Computed values

[r2SCAN] tetragonal CsGdTe4 [P4/nbm, #125], (100)-oriented surface, 10.2 Å thick: γ_surf = 0.37 J m⁻²
[MS2] wolframite-type ScTaO4 [P2/c], (110) surface, 11.0 Å film: electron affinity = 2.99 eV
[r2SCAN] CsCl-type LiPb: lattice constant a = 3.543 angstrom [observed: a = 3.52 Å (CsCl type)]
[BLYP] Cs2MnBr6 [Fm-3m]: largest single-site spin moment (m_max) = 3.060 Bohr magnetons